| formula | symmetry | system | method | result |
|---|---|---|---|---|
| NaLuPoTe | P3m1 | m/n superlattice, m = 3, n = 3 | r2SCAN+D3(BJ)-ATM+SOC | formation energy from the elements -1.30 eV/atom |
| Hf2Nb3V3S12 | P1 | - | LDA | hole eff. mass (directional harmonic avg.) 4.277 m₀ |